Calculated properties

crystal; space group; case; method; calculated E_g [eV]
Y₆AlSn; P4/mmm; -; optB88-vdW; 0.0
SrNb₂Pt₂; I4/mmm; -; HISS; 0.0
LaInO₃; P6₃/mmc; -; DFT-HSE06; 3.7
GaB₄As₃PSb; P1; ε = -2.4% along [100], all other strain components zero; B1WC; 1.5
Sr₄Sb₂O; I4mm; ε = +2% along [001], all other strain components zero; MN12-SX; 1.7
Nb₄AsP₃; C2; biaxial ε_∥ = -1.5%, (001) plane; HSE12s; 0.0
Fe₅Li; P4/mmm; -; PBEsol+DMFT; 0.0
ZnAlSbTe; R3m; +1% uniaxial strain along [1-100]; DFT-HSE06; 2.0
La4BiAsSb2; P2/m; -; DFT-HSE06; 0.0
Nb₂MoAu₂; I4/mmm; -; DFT-HSE06; 0.0
GaNbO4; I-4; +1% uniaxial strain along [110]; DFT-HSE06; 6.6
InSnGaF₆; P3; -; DFT-HSE06; 3.9